First-principles data

When the nitrogen interstitial in cubic C (Fd-3m) (overall spin moment 0 μB when the defect charge is +1, 1 μB when it is 0) is calculated with r²SCAN (remark: such values missed their lab check), the reorganization energy in charge state +1, from the optimized geometry of charge state 0 is 0.11 eV, the Huang–Rhys S of the final charge state +1 after a vertical transition at the geometry of charge state 0 is 1.4, the accepting-mode phonon energy ħΩ for charge state +1, along the +1/0 configuration coordinate is 75 meV, the reorganization energy in charge state 0, from the optimized geometry of charge state +1 is 0.16 eV, the Huang–Rhys S of the final charge state 0 after a vertical transition at the geometry of charge state +1 is 1.8 and the accepting-mode phonon energy ħΩ for charge state 0, along the +1/0 configuration coordinate is 88 meV.

We ran CCSD(T)//ωB97X-D3(BJ) on electron-impact ion-pair formation from gas-phase BH2(NiPr2) yielding BH2⁻ and rearranged NiPr2⁺ (remark: not checked against measurements; a ground state's spin is unsure) and found that its reaction threshold energy from thermochemistry at 0 K is 10.01 eV.

We ran ωB97M-V/SMD//B3LYP-D4 on TS3 (aq.) of Si-O bond hydrolysis in cluster Si(OH)2F-OSiH3 modelling SiO2 by neutral water (6 further explicit waters, in pure water, associative path; at this point: H transfer) and found that its Si-O Wiberg bond order (bond to the leaving group) is 0.41, its intrinsic atomic orbital (IAO) charge on the Si center is 1.91 e and its intrinsic atomic orbital (IAO) charge of the departing oxygen is -0.90 e.

We ran r2SCAN+rVV10//rev-vdW-DF2 on the reaction 19 TaN(s) + Ta(N(CH3)2)5(g) → 4 Ta5N6(s) + 5/2 C(s) + 15/2 CH4(g) (remark: this method missed its lab check, putting depositions too far uphill) and found that its reaction energy (electronic) is -8.12 eV, its Gibbs free energy of reaction at 200 °C and 1 bar partial pressure of each gas is -13.24 eV, its Gibbs free energy of reaction at 300 °C and 1 bar partial pressure of each gas is -14.14 eV and its Gibbs free energy of reaction at 400 °C and 1 bar partial pressure of each gas is -15.01 eV.

We ran BEEF-vdW on rescaled rev-vdW-DF2 geometries on O diffusion into the Ru(10-10) surface (1.4 O/nm², most stable site at depth ≤ 2.15 Å → most stable site at 2.15–4.3 Å depth) (remark: not checked against measurements; not the effective barrier, as the route passes a lower minimum that would trap the atom) and found that its energy of the saddle point relative to the starting site, without zero-point energy is 1.71 eV.

When B on N's site next to a vacancy of N in h-BN (P63/mmc) (at the measured lattice, charge 0, spin 1/2, about Cs symmetry, nucleus: N with 3 B at 1.39 to 1.44 Å, 2.51 Å from the atom with the most spin) is calculated with HSE, the ¹⁴N isotropic hyperfine coupling constant is 0.76 MHz, the axial part b of the ¹⁴N hyperfine interaction (A∥ = a_iso + 2b) is 2.07 MHz, the e²Qq/h (¹⁴N) is -0.99 MHz, the EFG asymmetry parameter η is 0.17, the integrated spin magnetization in the atom's Voronoi volume is 0.037 electrons and the Ns↑ − Ns↓ in the atom's PAW sphere is 0.001 electrons.

We ran r²SCAN on substitutional lithium on the tungsten site in trigonal tungsten carbide W2C (P-31m) (chemical-potential range limited by precipitation of the pure elements or by vacancies forming spontaneously, without other compounds as competing phases) (remark: not checked against measurements) and found that its defect formation energy of dissolved Li, W-rich chemical potentials, bulk Li reference is -0.26 eV and its defect formation energy of dissolved Li, C-rich chemical potentials, bulk Li reference is -0.30 eV.

When tungsten diffusion via vacancies in hexagonal molybdenum phosphide MoP (P-6m2) (replacing molybdenum, with a molybdenum-site vacancy as its partner) is calculated with RPBE on r2SCAN geometries (remark: not checked against measurements; a structure wasn't relaxed in its final electronic state), the solute–vacancy binding energy (positive = attractive) is 0.12 eV.

When the •Ge≡Ge3 defect near the GeO2/Ge(001) interface (0.9 Å into the Ge from interface 1, total charge 0, reaction: Ge-H + HCl → Ge-Cl + H2) is calculated with HSE06 + transition-state theory with a kT/h prefactor (remark: one path at one site in one model; not checked against measurements), the log10 of the zero-point-energy-corrected forward reaction frequency in Hz (s⁻¹) at 125 °C is -7.9, the log10 of the zero-point-energy-corrected forward reaction frequency in Hz (s⁻¹) at 400 °C is 0.8, the log10 of the ZPE-corrected reverse rate constant in s⁻¹ at 125 °C is -0.7 and the log10 of the ZPE-corrected reverse rate constant in s⁻¹ at 400 °C is 5.1.

When Co_Al at the Σ3 (112)[1-10] STGB in CsCl-type RhAl (0.87 nm² per solute atom) is calculated with r²SCAN (remark: not checked against measurements), the energy of the solute at its most stable segregation site minus that on a substitutional site in bulk RhAl is -0.22 eV.

We ran RPBE on r2SCAN geometries on Ti migration by the interstitial mechanism in RuSi (Pm-3m) (remark: not checked against measurements) and found that its migration barrier in all three dimensions is 2.07 eV, its solution energy at the highest saddle point, relative to bulk Ti is 7.18 eV, its E_int − E_min, with E_int for the true interstitial and E_min for the lowest-energy form, on a host site is 1.67 eV and its migration barrier for purely interstitial diffusion, without occupying a host lattice site is 0.63 eV.

When δ-Ni2Si(100), Ni termination, with B in a subsurface interstitial site (axis order b < a < c, 1.9 nm⁻² of B, most stable site (depth 2.15–4.3 Å)) is calculated with RPBE on rescaled rev-vdW-DF2 geometries (remark: the same calculation in rev-vdW-DF2 missed its lab check on pure metals; a host atom moved far off its site; metastable, as a structure with a displaced host atom lies lower), the ΔE relative to on-surface B is 1.09 eV.

We ran PBEsol ΔSCF on r2SCAN+rVV10 geometries on a C atom (bonded to H and 2 C; one of 2 alike) of intact adsorbed MgCp2 on clean GaAs(110) (coverage 0.74 × 10¹⁴ cm⁻²) (remark: not checked against measurements; partly dissociated, with a bond stretched by over 18%) and found that its C 1s core-level shift with respect to C bound to H, 2 C and Mg in gas-phase magnesocene is -1.25 eV.

We ran r2SCAN+rVV10 on Cl-covered Co(0001) at a coverage of 14.3 Cl atoms/nm², starting from the clean surface (A = 0.63 nm² per surface cell) (remark: a rebuilt layer, which a real surface needn't reach) and found that its mean Bader charge of lifted surface Co bonded to 4 Cl from the added atoms, before modification is -0.02 e and its final mean Bader charge on lifted surface Co with 4 bonds to added Cl is 1.22 e.

We ran r2SCAN+rVV10//rev-vdW-DF2 on the reaction Ru(tmm)(CO)3* → Ru(CH2C(CH)CH2)(CO)3* + H* on Al-terminated RuAl(100) precovered with 16.1 H per nm² (1.61 nm² cell, tmm: trimethylenemethane) (remark: the same calculation in rev-vdW-DF2 missed its lab check on clean surfaces' barriers) and found that its transition-state energy relative to the adsorbed reactant is 1.76 eV and its transition-state energy relative to that on the clean surface, both referenced to the gas phase is -0.90 eV.

We ran GGA-PBEsol on Mg-doped tetragonal (P42/nmc) Hf0.5Zr0.5O2 with Mg on 6.25% of cation sites and compensating vacancies on 3.12% of O sites (epitaxially strained to the (001) plane of the polar phase at 0% biaxial strain, in its own lowest-energy orientation, single Hf15Zr15Mg2O62 SQS) (remark: the same calculation in r2SCAN+rVV10 missed its lab check) and found that its energy relative to the polar o-phase (Pca2_1) film is 7.6 meV per formula unit.

When cleavage on the (210) plane of LiF (Fm-3m) (cut between atomic planes 0.89 Å apart, with Li and F outermost on both sides) is calculated with r²SCAN (remark: on a k-mesh that may miss the band edges), the computed energy gap Eg with the separation across the cleavage plane rigidly increased by 0.15 Å is 10.14 eV, the computed energy gap Eg with the separation across the cleavage plane rigidly increased by 0.3 Å is 9.85 eV, the computed energy gap Eg with the separation across the cleavage plane rigidly increased by 0.45 Å is 9.49 eV, the computed energy gap Eg with the separation across the cleavage plane rigidly increased by 0.51 Å is 9.34 eV, the computed energy gap Eg with the separation across the cleavage plane rigidly increased by 0.6 Å is 9.10 eV and the computed energy gap Eg with the separation across the cleavage plane rigidly increased by 0.8 Å is 8.61 eV.

We ran r2SCAN+rVV10 on the removal of one surface atom as AuF(g) on initially bare Au(111), after adsorbing 4.6 F per nm² (0.87 nm² cell) (remark: not checked against measurements; an upper bound) and found that its lowest removal energy found among the sites, with any ligands supplied by the surface is 3.94 eV.

When interstitial Pt in GaAl7N8 (Cm) (an ordered alloy) is calculated with r²SCAN, the net atomic charge of Pt from Bader analysis, defect charge state -2 is -0.72 e.

We ran RPBE on r2SCAN+rVV10 geometries on a wurtzite Al0.67Sc0.33N(0001) film sandwiched between two Mo(110) electrodes under short-circuit boundary conditions (8 cation planes thick, ordered alloy with zigzag chains of the rarer cation, bcc Mo strained to fit the film, abrupt single-domain model, with 1/3 H added for each outermost cation at its top interface, polarized toward the top interface) (remark: not checked against measurements) and found that its change in conduction band offset at the top electrode relative to the stoichiometric interface is -0.02 eV.

When the reaction Al(N(CH3)2)(hfac)* → Al(N(CH3)2)* + hfac* on Al/Cu-terminated θ-CuAl2(101) (hfac: hexafluoroacetylacetonate) is calculated with optB88-vdW//rev-vdW-DF2 (remark: this method puts whole depositions too far uphill; the surface itself rearranges), the ΔE_rxn (species adsorbed separately) is 1.18 eV.

We ran HSE06 on r2SCAN geometries on a Zn atom (bonded to 4 O; 3.89 Å from the defect) at an O vacancy (charge +2; the missing O was bonded to 1 In and 2 Ga; nearest metals Ga at 2.6 Å, In at 2.6 Å, Ga at 2.8 Å, Ga at 3.0 Å and Ga at 3.2 Å) in amorphous 1:4:1 indium-gallium-zinc oxide (remark: such values missed their lab check; a learned potential made the glass) and found that its ⁶⁷Zn NMR quadrupolar coupling parameter C_Q is 29.9 MHz.

We ran HSE06 (partly with r2SCAN force constants) + T-matrix and Boltzmann transport on the aluminum interstitial in indium phosphide InP (q = +2, S = 1/2, n_def = 1 × 10²⁰ cm⁻³, no scattering by free electrons or holes) (remark: the same calculation in r2SCAN missed its lab check on dopants that give free carriers; the defect's scattering is probably a little low; leaves out scattering by the defect's spin or reorientation) and found that its κph at 300 K for a 20 nm phonon-boundary scattering length is 3.43 W/m-K, its κph at 300 K for a 100 nm phonon-boundary scattering length is 7.12 W/m-K and its κph at 300 K for a 1000 nm phonon-boundary scattering length is 15.5 W/m-K.

We ran HSE06 + Boltzmann transport with a constant relaxation time on orthorhombic lutetium palladium germanide LuPdGe (Imm2) (after r2SCAN structural relaxation, unit cell with a < c < b) (remark: the same calculation in r2SCAN missed its lab check on Hall coefficients for a constant mean free path; so anisotropic that a polycrystal's value can lie far from the mean) and found that its ordinary RH at 295 K (H ∥ a, low-field limit, negative if electron-like) is 6.13 ×10⁻¹⁰ m³/C, its normal Hall coefficient at 295 K (low field along b, negative for n-type conduction) is 14.4 ×10⁻¹⁰ m³/C, its initial slope dρ_H/dB of the ordinary Hall resistivity at 295 K for B ∥ c (negative if electron-like) is 8.74 ×10⁻¹⁰ m³/C and its orientation-averaged normal Hall coefficient at 295 K (low field, negative for n-type conduction) is 9.77 ×10⁻¹⁰ m³/C.